Computed values

We ran PBEsol on tin on the aluminum site (SnAl) in BeLa3AlS7 (space group No. 173) (1 out of 4) and found that its net magnetic moment of the simulation cell (spin only) is 0.978 μB and its largest local magnetic moment (spin contribution) is 0.204 μB.

When a neutral lead-site vacancy (VPb) in Pb2CdS3 (space group No. 164) (calculated in a cell of 24 atoms) is calculated with r2SCAN, the average outward breathing displacement of the defect's nearest neighbours is 0.163 Å and the largest host-atom relaxation distance is 0.232 Å.

When an atomically thin sheet of Mo3VSe7Te (space group No. 8) (2 monolayers) is calculated with rVV10 (remark: doubtful), the WF is 5.57 eV.

When lithium ozonide (space group No. 44) is calculated with r2SCAN, the electronic density of states near the Fermi level (within about 0.2 eV) is 0.187 states/eV per atom and the avg. Fermi velocity v_F is 3.559 10⁵ m/s.

When a (10-10)-oriented film of Ta2NbP3 (film thickness ca. 10 Å, Miller–Bravais indices {11-20} in the underlying hexagonal lattice) is calculated with mBEEF, the WF is 4.10 eV.

When Na2MgH4Se2O10 (space group No. 2) is calculated with SCAN+rVV10, the computed largest eigenvalue gap in the neighborhood of the Fermi level is 4.367 eV and the computed gap between the highest occupied and lowest unoccupied levels is 4.367 eV.

We ran HSE06 on PtSi2 (space group No. 58) and found that its electronic density of states near the Fermi level (within about 0.2 eV) is 0.268 states/eV per atom.

When niobium on the tantalum site (NbTa) in Ti3Ta2C4 (space group No. 12) (1 out of 6) is calculated with r2SCAN, the ΔE_sub is 0.10 eV.

We ran BEEF-vdW on La6As2SbP3 (space group No. 12) (remark: doubtful: it includes the strain energy of another functional's geometry) and found that its heat of formation is -1.52 eV/atom.

We ran r2SCAN on gold on the silver site (AuAg) in AgCuFe2O4 (space group No. 187) (1 out of 4) and found that its a-axis lattice constant is 3.028 Å, its c-axis lattice parameter is 11.96 Å, its avg. dopant–NN distance (2 neighbors) is 2.034 Å and its ΔV/V (per-atom volumes) is 0.001 %.

We ran HSE06 on the (010) surface plane of Ga2NP (space group No. 8) (5.3 Å thick film) and found that its EA is 3.92 eV.

We ran r2SCAN on SrZn2AlGe (space group No. 5) and found that its mean atomic volume is 20.1 A^3/atom.